compound	symmetry	system	functional	remark	result
ordered GaTe<sub>0.25</sub>Se<sub>0.75</sub>	P3m1, no. 156	neutral Ga vacancy (V<sub>Ga</sub>) (site 1 of 4), 32-atom cell, μ<sub>i</sub> = μ<sub>i</sub>(pure element)	PBE+D3(BJ)	-	formation energy E<sub>f</sub> 2.57 eV
YSc<sub>2</sub>In<sub>2</sub>N<sub>5</sub> (yttrium scandium indium nitride)	R-3m, no. 166	Al-for-In substitution (Al<sub>In</sub>), 1 in every 6 substituted	PET-OMat-S (machine-learned potential)	-	substitutional energy -2.15 eV
MoSSe	P-3m1	sheet, 5 layers	SCAN	doubtful	valence band maximum below the vacuum level 4.76 eV
zinc-blende boron phosphide	F-43m, no. 216	(110)-oriented surface, 11.3 Å slab	GGA-PBE	-	electron affinity χ 5.31 eV
ordered Mg<sub>0.2</sub>Zn<sub>0.8</sub>O	I-4, no. 82	(100)-oriented surface, 14.4 Å slab	GGA-PBE	doubtful: it includes the strain energy of another functional's geometry	surface formation energy 1.81 J/m^2
Pt<sub>3</sub>Ni<sub>3</sub>Zr<sub>2</sub>Hf<sub>4</sub>Ge<sub>6</sub>	Pmm2, no. 25	-	GGA-PBEsol	-	ρ 10.90 g/cm³; mean distance to the closest neighbouring atom 2.571 angstrom; a-axis lattice constant 4.200 angstrom; unit cell dimension b 4.205 angstrom; lattice constant c 18.06 angstrom; mean Zr–neighbor distance (4 nearest neighbors) 2.569 angstrom
ZnHg<sub>2</sub>STe<sub>2</sub>	Imm2, no. 44	-	Stillinger-Weber (force field)	-	lowest zone-center optical phonon frequency (negative if imaginary) 46.54 cm-1
HfTiN (hafnium titanium nitride)	Cmmm, no. 65	(010)-oriented surface, 14.9 Å slab	GGA-PBEsol	-	workfunction 3.61 eV
HfZrSnSe<sub>6</sub> (hafnium zirconium tin selenide)	Cm, no. 8	2D sheet, 1 monolayer	PBE+D3(BJ)	-	valence band maximum below the vacuum level 5.72 eV
SnSi<sub>2</sub>CGe<sub>2</sub>	Cm, no. 8	(010)-oriented surface, 7.4 Å slab	PBE+D3(BJ)	-	calculated band gap 0.30 eV
TiIrO<sub>4</sub> (titanium iridium oxide)	Cmmm, no. 65	-	GGA-PBE	-	electronic density of states near the Fermi level (within about 0.2 eV) 0.367 states/eV per atom
SrCaH4	Pmn21	(100) surface, 5.6 Å film	PBE0@PBE	-	valence band maximum below the vacuum level 5.44 eV
Pt<sub>6</sub>STe<sub>5</sub>	Cm, no. 8	(010)-oriented surface, 11.7 Å slab	GGA-PBEsol	-	calculated band gap 0.00 eV
BaCu<sub>2</sub>As<sub>2</sub> (barium copper arsenide)	I4/mmm, no. 139	(101)-oriented surface, 7.9 Å slab	SevenNet-0 (machine-learned potential)	-	surface formation energy 0.38 J/m^2
ordered W<sub>0.5</sub>Mo<sub>0.5</sub>N	Pmc2<sub>1</sub>, no. 26	-	PET-OMat-S (machine-learned potential)	-	formation enthalpy -0.39 eV atom⁻¹
PtNi<sub>5</sub> intermetallic	C2/m, no. 12	(100)-oriented surface, 18.4 Å slab	GGA-PBEsol	-	workfunction 5.23 eV
antimony telluride	R-3m, no. 166	2D sheet, 3L	HSE06+D3(BJ)	-	electron affinity χ 4.35 eV
Pb4SeS3	Pm-3m	-	HSE06@PBE	-	calculated largest energy gap near the Fermi level 0.555 eV; calculated energy of the lowest unoccupied state relative to the highest occupied state 0.555 eV
PdPt<sub>2</sub>Co<sub>3</sub>O<sub>6</sub> (palladium platinum cobalt oxide)	C2/m, no. 12	(010)-oriented surface, 12.7 Å slab	DFT-LDA	-	workfunction 4.76 eV
ordered CdS<sub>0.5</sub>Se<sub>0.5</sub>	P-4m2, no. 115	neutral S-on-Se antisite (S<sub>Se</sub>), cell size N<sub>atoms</sub> = 32	GGA-PBE	-	average outward displacement of the defect's nearest neighbors -0.086 angstrom; maximum host-atom displacement 0.086 angstrom
ordered Hg<sub>0.6</sub>Zn<sub>0.4</sub>Te	Imm2, no. 44	-	MACE-MPA-0 (machine-learned potential)	-	modulus of rigidity (Hill average) 16.00 GPa; Young's modulus (Voigt–Reuss–Hill average) 41.98 GPa; Γ-point frequency of the computational cell's topmost phonon branch 162.3 cm-1; ν<sub>H</sub> 0.312; longitudinal sound speed in the polycrystalline material 2.956 km/s; aggregate shear-wave velocity V<sub>S</sub> 1.545 km/s
AgCuCl<sub>2</sub> (silver copper chloride)	P3m1, no. 156	(11-20)-oriented surface, 7.9 Å slab	GGA-PBEsol	doubtful: it includes the strain energy of another functional's geometry	surface formation energy 0.05 J/m^2
ordered CdTe<sub>0.25</sub>Se<sub>0.75</sub>	P6<sub>3</sub>mc, no. 186	-	bond-order (force field)	-	energy relative to the composition-weighted average of CdTe and CdSe in their P63mc forms 1.993 meV per atom
SnPbSi<sub>6</sub> (tin lead silicide)	R3m, no. 160	-	GGA-PBE	-	a-axis lattice constant 8.224 angstrom; lattice constant c 9.960 angstrom; ρ 4.222 g/cm³; mean distance to the closest neighbouring atom 2.467 angstrom; minimum atomic pair distance r<sub>min</sub> 2.420 angstrom